Calculated properties

compound & method & remark & result \\
\hline
NaTmS₂(10-14) deposited on AlInP₂(100) [zincblende (110)] & r2SCAN+rVV10 & - & separation work 0.700 J/m^2; closest atomic contact across the interface 2.38 Å; interface dipole potential step ΔV -1.52 eV \\
Immm RbO(001) on I-42d AgAlSe2(101) & r2SCAN+rVV10 & - & separation work 0.341 J/m^2; closest atomic contact across the interface 3.42 Å; interface dipole potential step ΔV -3.02 eV \\
NbRuSb(110) deposited on SrS(100), fit 2 & r2SCAN+rVV10 & - & separation work 0.970 J/m^2; closest atomic contact across the interface 2.58 Å; interface dipole potential step ΔV 1.52 eV \\
Na(100) deposited on NbO(100) & r2SCAN+rVV10 & - & separation work 1.27 J/m^2; closest atomic contact across the interface 2.46 Å; ΔΦ (Na relative to NbO) -0.385 eV \\
Ag(110) deposited on Te₂SO₇(010), fit 2 & r2SCAN+rVV10 & this method failed a lab check: work of separation & separation work 0.220 J/m^2 \\
R-3c GaF3(10-14) on P3221 SiO2(01-11), fit 2 & r2SCAN+rVV10 & - & separation work 1.22 J/m^2; closest atomic contact across the interface 1.59 Å; interface dipole potential step ΔV 1.62 eV \\
Nb₃Te₄(10-10) deposited on Al(100), fit 4 & r2SCAN+rVV10 & - & separation work 1.29 J/m^2; closest atomic contact across the interface 2.64 Å; ΔΦ (Nb₃Te₄ relative to Al) -0.563 eV \\
Zn(0001) deposited on AlInN₂(110) [wurtzite (10-10)] & r2SCAN+rVV10 & this method failed a lab check: work of separation & separation work 1.49 J/m^2 \\